Simulation summary

According to r2SCAN+rVV10, one HF molecule interacting with a free-standing graphene sheet with a ring hexavacancy whose 6 edge atoms are each bonded to one H atom (at the transition state for passing through) has a distance of its centre of mass from the sheet's mid-plane of 0.35 Å, a lateral distance of its centre of mass from the defect's centre of 0.04 Å, an acute angle between the line from the molecule's F to its H and the sheet's normal of 49 degrees, a Bader charge of the molecule of -0.02 e, a shortest distance from the molecule's F to the sheet's H of 1.92 Å and a shortest distance from the molecule's H to the sheet's H of 1.75 Å.